DFT results

r²SCAN run on Ga3 In4 Sb7 [R3, #146], neutral v_Sb center (site 1 of 3), vs. pure elements, 28 atoms/cell finished: energy of formation = 2.7 eV